Computed values

HfZr₃Nb (010) (space group #2), 21.0 Å film; r2SCAN; surface energy 1.70 J m⁻²
ScSbSe₂Te (space group #8), nanosheet, 1 layer; HISS+SOC (remark: doubtful); ionization potential 5.16 eV
ScAl₂GaO₆ (space group #146); SevenNet-0 (machine-learned potential); volume per atom 9.8 A^3/atom
HfTaSi (100) (space group #129), 5.7 Å film; HSE06; average DOS within approximately ±0.2 eV of the Fermi level 0.639 states/eV per atom
HfTiIr4Ga2 (space group Cmmm); r2SCAN; volume per atom 15.0 A^3/atom
Mg₃SnSTeSe₂ (space group #8); HSE06; calculated band gap 0.99 eV
Ni₉Ga₃B₂C (space group #164); r2SCAN+rVV10 (remark: doubtful: it includes the strain energy of another functional's geometry); ΔH_mix relative to Ni₃GaC (Pm3̄m) and Ni₃GaB (Pm3̄m) 0.485 meV per atom
AuCu₆Sn₅ (space group #6), Ge-on-Sn substitution (Ge_Sn) (site 4 of 5), 1 in 10; HSE06; average DOS within approximately ±0.4 eV of the Fermi level 0.271 states/eV per atom